Calculated properties

Fr2NiH3F (space group Fmm2); PET-MAD-S 1.6 (machine-learned potential); Hill shear modulus: 3.62 GPa; Young's modulus (Voigt–Reuss–Hill average): 10.02 GPa; Γ-point frequency of the computational cell's topmost phonon branch: 2013 cm⁻¹; mixing enthalpy with respect to I4/mmm Fr$_{2}$NiH$_{4}$ and I4/mmm Fr$_{2}$NiF$_{4}$: -24.83 meV atom⁻¹; isotropic Poisson ratio (VRH): 0.385; longitudinal sound velocity v$_{l}$ (polycrystalline): 1.976 km/s
Rh$_{3}$Al$_{4}$ (space group R$\bar{3}$m); MACE-MPA-0 (machine-learned potential); Hill shear modulus: 82.50 GPa; Young's modulus (Voigt–Reuss–Hill average): 210.9 GPa; elastic tensor component C$_{11}$: 283.4 GPa; elastic tensor component C$_{12}$: 106.3 GPa; elastic tensor component C$_{13}$: 93.83 GPa; elastic tensor component C$_{33}$: 274.4 GPa
SrYAuSe$_{3}$ (space group P2$_{1}$/m); GGA-PBEsol; Hill shear modulus: 21.15 GPa; Young's modulus (Voigt–Reuss–Hill average): 55.50 GPa; isotropic Poisson ratio (VRH): 0.312; longitudinal sound velocity v$_{l}$ (polycrystalline): 3.387 km/s; transverse acoustic velocity v$_{T}$ in polycrystalline form: 1.770 km/s
RuPt$_{4}$Pd (space group P4/mmm); PET-OMat-S (machine-learned potential); Hill shear modulus: 81.63 GPa; Young's modulus (Voigt–Reuss–Hill average): 219.3 GPa; elastic tensor component C$_{11}$: 367.8 GPa; elastic tensor component C$_{12}$: 154.2 GPa; elastic tensor component C$_{13}$: 187.5 GPa; elastic tensor component C$_{33}$: 306.6 GPa
BeZnS2 (space group Pmn21); PET-OMat-S (machine-learned potential); Hill shear modulus: 46.02 GPa; Young's modulus (Voigt–Reuss–Hill average): 115.5 GPa; isotropic Poisson ratio (VRH): 0.255; longitudinal sound velocity v$_{l}$ (polycrystalline): 6.457 km/s; transverse acoustic velocity v$_{T}$ in polycrystalline form: 3.704 km/s; Debye temperature Θ$_{D}$ from the average sound velocity: 475.1 K
Rb$_{3}$TeF (space group Pm$\bar{3}$m); PET-MAD-S 1.6+D3(BJ) (machine-learned potential); Hill shear modulus: 13.25 GPa; Young's modulus (Voigt–Reuss–Hill average): 33.10 GPa; elastic tensor component C$_{11}$: 46.48 GPa; elastic tensor component C$_{12}$: 9.77 GPa; elastic tensor component C$_{44}$: 10.62 GPa; isotropic Poisson ratio (VRH): 0.249
ZrPd$_{6}$Au$_{2}$ (space group C2/m); EAM (force field); Hill shear modulus: 29.59 GPa; Young's modulus (Voigt–Reuss–Hill average): 83.60 GPa; isotropic Poisson ratio (VRH): 0.412; longitudinal sound velocity v$_{l}$ (polycrystalline): 3.954 km/s; transverse acoustic velocity v$_{T}$ in polycrystalline form: 1.526 km/s; Debye temperature Θ$_{D}$ from the average sound velocity: 203.1 K
TaRu$_{2}$In (space group P4/mmm); GGA-PBEsol; Hill shear modulus: 93.37 GPa; Young's modulus (Voigt–Reuss–Hill average): 245.8 GPa; elastic tensor component C$_{11}$: 332.0 GPa; elastic tensor component C$_{12}$: 213.8 GPa; elastic tensor component C$_{13}$: 153.1 GPa; elastic tensor component C$_{33}$: 315.7 GPa
SrCaNi$_{4}$Sn$_{2}$ (space group P$\bar{6}$m2); SevenNet-0 (machine-learned potential); Hill shear modulus: 29.20 GPa; Young's modulus (Voigt–Reuss–Hill average): 75.88 GPa; elastic tensor component C$_{11}$: 158.0 GPa; elastic tensor component C$_{12}$: 76.83 GPa; elastic tensor component C$_{13}$: 24.85 GPa; elastic tensor component C$_{33}$: 69.61 GPa
Pt$_{5}$PdCu$_{4}$ (space group P4/mmm); MACE-MPA-0 (machine-learned potential); Hill shear modulus: 64.13 GPa; Young's modulus (Voigt–Reuss–Hill average): 171.8 GPa; elastic tensor component C$_{11}$: 300.6 GPa; elastic tensor component C$_{12}$: 87.35 GPa; elastic tensor component C$_{13}$: 155.1 GPa; elastic tensor component C$_{33}$: 208.3 GPa
Ga2S2Se (space group I41md); GGA-PBEsol; Hill shear modulus: 18.68 GPa; Young's modulus (Voigt–Reuss–Hill average): 45.91 GPa; elastic tensor component C$_{11}$: 66.62 GPa; elastic tensor component C$_{12}$: 13.06 GPa; elastic tensor component C$_{13}$: 12.28 GPa; elastic tensor component C$_{33}$: 48.34 GPa
V$_{10}$Ge$_{7}$ (space group P$\bar{3}$1m); MACE-MPA-0 (machine-learned potential); Hill shear modulus: 76.61 GPa; Young's modulus (Voigt–Reuss–Hill average): 197.1 GPa; elastic tensor component C$_{11}$: 273.7 GPa; elastic tensor component C$_{12}$: 117.4 GPa; elastic tensor component C$_{13}$: 83.33 GPa; elastic tensor component C$_{33}$: 270.8 GPa